crystal & case & theory & remark & shift in the silicon 2p core-electron binding energy from its mean inside the pristine Si0.75Ge0.25 [eV] \\
\hline
pseudomorphic Si on Si0.75Ge0.25(001) & Si atom (bonded to 3 Si at 2.35 to 2.37 Å and 1 Ge at 2.40 Å; 2.4 Å from the defect's centre; 7.6 Å into the Si0.75Ge0.25 from the other interface) at interstitial H (charge -1; 7.7 Å into the Si0.75Ge0.25 from the interface) in a stack & r2SCAN ΔSCF on HSE06 geometries & atoms' shifts narrowly missed their lab check; one small model of the interface; the frozen core made Si's shifts 12% too large in test molecules & -0.32 \\